First-principles data

Q: What does DFT (r2SCAN) give for Cd2OS (P3m1)?
A: The solar absorptance of an opaque sample is 83 %, the visible light transmittance of a 10 nm film is 80 %, the width of the hyperbolic frequency range is 0.00 eV and the average interband contribution to Im(ε) in the 800–2500 nm range is 1.5.

Task: estimate the DFT (r2SCAN) result for PdRu<sub>2</sub>La<sub>6</sub> (C2/m).
Answer: lightness (L*) 77, a* (CIELAB colour) -2, b* value 1 and C* (CIELAB color) 2

Q: What does DFT (r2SCAN) give for Al<sub>8</sub>Cr<sub>4</sub>Pr (I4/mmm)?
A: The mean atomic volume is 16.7 Å3/atom.

Task: estimate the r²SCAN+rVV10 result for SnAg<sub>2</sub>CaBr<sub>6</sub> (R-3).
Answer: Sn-site V<sub>zz</sub> -1.04 ×10²¹ V/m², EFG asymmetry parameter η at the Sn site 0.00, Br-site V<sub>zz</sub> 12.6 ×10²¹ V/m², EFG asymmetry parameter η at the Br site 0.09, magnitude of e²qQ/h at the Br site 94.4 MHz and highest nuclear quadrupole resonance frequency of bromine 47.3 MHz